With r²SCAN, we obtain for slip by 1/6[112̄] on the (111) plane in elemental rhodium in Fm3̄m (generalized planar fault energy path for twinning, starting from an existing ISF, slip on the adjacent plane) (remark: not checked against measurements) a unstable stacking fault energy (relaxed only along the normal, relative to the perfect crystal) of 648 mJ/m², a fraction of the slip at the energy's maximum (relaxed only along the normal) of 0.5, a greatest restoring stress (relaxed only along the normal) of 8.20 GPa and a fault energy after the whole slip (relaxed only along the normal, relative to the perfect crystal) of 235 mJ/m².